Simulation summary

compound & symmetry & case & functional & remark & formation enthalpy [eV per atom] \\
\hline
cubic MgNiCr4O8 (magnesium nickel chromium oxide) & F-43m & - & DFT-PBEsol & - & -1.89 \\
monoclinic Ba2SrTi3O9 (barium strontium titanium oxide) & Pm & - & WC & doubtful: it includes the strain energy of another functional's geometry & -3.40 \\
rhombohedral Li2TiMoO6 (lithium titanium molybdenum oxide) & R-3 & - & DFT (LDA) & - & -2.72 \\
monoclinic ordered Bi2S1.5Te1.5 & C2/m & - & r²SCAN+rVV10 & - & -0.33 \\
trigonal Hf2VNb3N6 (hafnium vanadium niobium nitride) & P3m1 & - & DFT-PBE & doubtful: it includes the strain energy of another functional's geometry & -1.30 \\
ThCr2Si2-type LaCo2P2 & I4/mmm & - & DFT-PBE & doubtful: it includes the strain energy of another functional's geometry & -1.01 \\
tetragonal NaAgB2Te4 & I422 & - & PBE+D3(BJ) & doubtful: it includes the strain energy of another functional's geometry & 0.08 \\
monoclinic TeSe5 & C2 & C2-ordered, unlike-pair fraction 33% & DFT (LDA) & doubtful: it includes the strain energy of another functional's geometry & 0.01 \\
TaSi2C3 & Imm2 & - & r²SCAN+rVV10 & doubtful: it includes the strain energy of another functional's geometry & 0.26 \\
orthorhombic HfSnO4 (hafnium tin oxide) & Cmmm & - & PW91 & - & -2.59 \\
rhombohedral HfTa2Nb2C5 (hafnium tantalum niobium carbide) & R3m & - & DFT-PBE & - & -0.72 \\
CuZnS2 & C2/m & - & DFT-PBE & doubtful: it includes the strain energy of another functional's geometry & -0.27 \\